First-principles data

| compound | symmetry | theory | remark | enthalpy of mixing ΔH_mix from the Fm3̄m end members PbTe and PbSe [meV atom⁻¹] |
|---|---|---|---|---|
| Pb2TeSe | P4/mmm | LDA | doubtful: it includes the strain energy of another functional's geometry | 34.49 |
| cubic Pb₄Te₃Se | Pm3̄m | WC | doubtful: it includes the strain energy of another functional's geometry | 25.46 |